DFT results

| Formula | System | Functional | Remark | Axial ⁹¹Zr hyperfine coupling b (A∥ = a + 2b) [MHz] |
|---|---|---|---|---|
| monoclinic zirconium(IV) oxide | Mo substituting for Zr (Mo_Zr), charge +1, spin 1/2, about C1 symmetry, nucleus: Zr with 7 O at 2.05 to 2.27 Å, 3.43 Å from the atom with the most spin | r2SCAN on HSE06 geometries | hardly checked against measurements for such a metal; the isotropic part lacks core polarization; in a test radical the isotropic part was over 25% off the all-electron value | -1.28 |